Computed values

| Formula | Symmetry | Theory | Density of states within about 0.2 eV of the Fermi energy [states/eV per atom] |
|---|---|---|---|
| Zr3AuGa5 | P-62m | HSE06 | 0.673 |